{"formula": "MnGeO4", "sg": "Cmmm", "case": "+2% biaxial strain in the (001) plane", "xc": "GGA-PBE", "longest Ge bond length in the first coordination shell [Å]": 1.998, "(001) out-of-plane strain [%]": -1.102}
{"formula": "GeSi5", "sg": "C2/m, #12", "case": "-1.5% [001] uniaxial strain", "xc": "GGA-PBEsol", "longest Ge bond length in the first coordination shell [Å]": 2.441, "average transverse strain [%]": 0.244}
{"formula": "Sn2SiGeO8", "sg": "Immm", "xc": "GGA-PBE", "longest Ge bond length in the first coordination shell [Å]": 1.987}
{"formula": "SnSi3C2Ge2", "sg": "Pmm2, #25", "case": "(001) plane strained biaxially by +1%", "xc": "r²SCAN", "longest Ge bond length in the first coordination shell [Å]": 2.420, "(001) out-of-plane strain [%]": -0.736}
{"formula": "VGeSi", "sg": "F222, #22", "case": "(010) plane strained biaxially by +2.4%", "xc": "GGA-PBE", "longest Ge bond length in the first coordination shell [Å]": 2.777, "(010) out-of-plane strain [%]": -1.427}
{"formula": "Si2GeO6", "sg": "C2", "case": "-3% biaxial strain in the (001) plane", "xc": "GGA-PBEsol", "longest Ge bond length in the first coordination shell [Å]": 1.760, "(001) out-of-plane strain [%]": 1.149}
{"formula": "GeSi3", "sg": "Pmn2_1, #31", "case": "(010) plane strained biaxially by +3%", "xc": "GGA-PBEsol", "longest Ge bond length in the first coordination shell [Å]": 2.446, "(010) out-of-plane strain [%]": -1.268}
{"formula": "GeSi7", "sg": "C2/m, #12", "case": "(010) plane strained biaxially by -1.5%", "xc": "r²SCAN", "longest Ge bond length in the first coordination shell [Å]": 2.376, "(010) out-of-plane strain [%]": 0.755}
{"formula": "Sn2Ge2SSe3", "sg": "Pm, #6", "case": "-1.2% [100] uniaxial strain", "xc": "rev-vdW-DF2", "longest Ge bond length in the first coordination shell [Å]": 2.655, "average transverse strain [%]": 0.345}
{"formula": "PdPtGeSi", "sg": "Pm, #6", "case": "-3.6% [001] uniaxial strain", "xc": "r²SCAN", "longest Ge bond length in the first coordination shell [Å]": 2.916, "average transverse strain [%]": 1.271}
{"formula": "Sn5Ge", "sg": "F222, #22", "xc": "GGA-PBEsol", "longest Ge bond length in the first coordination shell [Å]": 3.114}
{"formula": "Ge4SSe2Te", "sg": "Pm, #6", "case": "+3% [010] uniaxial strain", "xc": "rev-vdW-DF2", "longest Ge bond length in the first coordination shell [Å]": 2.790, "average transverse strain [%]": -1.178}